Computed values

crystal	symmetry	theory	result
Bi<sub>6</sub>ZrO<sub>12</sub>	#148	r²SCAN	V<sub>zz</sub>(Bi) -16.5 ×10²¹ V/m²; bismuth electric field gradient (EFG) asymmetry parameter 0.76; Bi quadrupolar coupling magnitude 168 MHz; maximum bismuth nuclear quadrupole resonance (NQR) frequency 26.6 MHz; V<sub>zz</sub>(Zr) 3.36 ×10²¹ V/m²; zirconium electric field gradient (EFG) asymmetry parameter 0.00
ScSi	#63	r²SCAN	V<sub>zz</sub>(Si) -2.64 ×10²¹ V/m²; silicon electric field gradient (EFG) asymmetry parameter 0.67
La<sub>2</sub>Rh<sub>4</sub>PdGe<sub>3</sub>	#115	r²SCAN	V<sub>zz</sub>(La) 3.85 ×10²¹ V/m²; lanthanum electric field gradient (EFG) asymmetry parameter 0.75; La quadrupolar coupling magnitude 19.2 MHz; maximum lanthanum nuclear quadrupole resonance (NQR) frequency 3.86 MHz; V<sub>zz</sub>(Pd) -0.65 ×10²¹ V/m²; palladium electric field gradient (EFG) asymmetry parameter 0.00
Tl<sub>2</sub>CaO<sub>2</sub>	#166	r2SCAN+rVV10	V<sub>zz</sub>(Tl) -16.4 ×10²¹ V/m²; thallium electric field gradient (EFG) asymmetry parameter 0.00; V<sub>zz</sub>(Ca) 1.11 ×10²¹ V/m²; calcium electric field gradient (EFG) asymmetry parameter 0.00; Ca quadrupolar coupling magnitude 1.10 MHz; maximum calcium nuclear quadrupole resonance (NQR) frequency 0.235 MHz
La3ZnAlSe7	P63	r2SCAN+rVV10	V<sub>zz</sub>(La) 7.48 ×10²¹ V/m²; lanthanum electric field gradient (EFG) asymmetry parameter 0.88; La quadrupolar coupling magnitude 37.2 MHz; maximum lanthanum nuclear quadrupole resonance (NQR) frequency 7.32 MHz; V<sub>zz</sub>(Zn) 14.8 ×10²¹ V/m²; zinc electric field gradient (EFG) asymmetry parameter 0.00
YTe2Se	Cmcm	r2SCAN+rVV10	V<sub>zz</sub>(Y) -3.18 ×10²¹ V/m²; yttrium electric field gradient (EFG) asymmetry parameter 0.01; V<sub>zz</sub>(Se) -7.90 ×10²¹ V/m²; selenium electric field gradient (EFG) asymmetry parameter 0.22
Mg<sub>2</sub>FeO<sub>2</sub>(BO<sub>3</sub>)	#55	r2SCAN+U	V<sub>zz</sub>(Fe) 6.12 ×10²¹ V/m²; iron electric field gradient (EFG) asymmetry parameter 0.67; V<sub>zz</sub>(B) 2.74 ×10²¹ V/m²; boron electric field gradient (EFG) asymmetry parameter 0.11; B quadrupolar coupling magnitude 2.69 MHz; maximum boron nuclear quadrupole resonance (NQR) frequency 1.35 MHz
CsPaIrO<sub>6</sub>	#74	r²SCAN	V<sub>zz</sub>(Cs) -0.34 ×10²¹ V/m²; cesium electric field gradient (EFG) asymmetry parameter 0.95; Cs quadrupolar coupling magnitude 0.028 MHz; maximum cesium nuclear quadrupole resonance (NQR) frequency 0.005 MHz
FrMgP	#129	r2SCAN+rVV10	V<sub>zz</sub>(P) 0.36 ×10²¹ V/m²; phosphorus electric field gradient (EFG) asymmetry parameter 0.00
Hf<sub>3</sub>TiCu<sub>2</sub>	#99	r²SCAN	V<sub>zz</sub>(Ti) 0.79 ×10²¹ V/m²; titanium electric field gradient (EFG) asymmetry parameter 0.00; Ti quadrupolar coupling magnitude 4.74 MHz; maximum titanium nuclear quadrupole resonance (NQR) frequency 1.02 MHz
K<sub>2</sub>LiCoCl<sub>6</sub>	#164	r2SCAN+U+rVV10	V<sub>zz</sub>(K) 0.92 ×10²¹ V/m²; potassium electric field gradient (EFG) asymmetry parameter 0.00; K quadrupolar coupling magnitude 1.34 MHz; maximum potassium nuclear quadrupole resonance (NQR) frequency 0.669 MHz; V<sub>zz</sub>(Li) 0.031 ×10²¹ V/m²; lithium electric field gradient (EFG) asymmetry parameter 0.00
Y<sub>3</sub>Pd<sub>3</sub>In<sub>2</sub>Sn	#38	r²SCAN	V<sub>zz</sub>(In) -7.83 ×10²¹ V/m²; indium electric field gradient (EFG) asymmetry parameter 0.13; In quadrupolar coupling magnitude 146 MHz; maximum indium nuclear quadrupole resonance (NQR) frequency 24.3 MHz; V<sub>zz</sub>(Sn) -9.10 ×10²¹ V/m²; tin electric field gradient (EFG) asymmetry parameter 0.41